Calculated properties

Compound	Space group	Functional	Result
PtNb	#38	r2SCAN meta-GGA	DOS within ~0.2 eV of EF 0.860 states/eV per atom
ordered Sn0.5Ge0.25Si0.25	#115	SOGGA	C44 42.76 GPa; Poisson's ratio (Hill) 0.256; empirically predicted hardness HV 5.116 GPa; longitudinal wave velocity of the polycrystalline aggregate 4.487 km s⁻¹; speed of sound (shear waves, polycrystal) 2.571 km s⁻¹; Debye temperature from elastic constants 282.1 K
SbGa3Se4Te2	#8	HSE06 hybrid DFT	mean separation ⟨d⟩ between tellurium and its 3 closest neighbors 2.733 Å
AgCuFr2SO3	#8	HSE06 hybrid DFT	ΔEf -0.59 eV atom⁻¹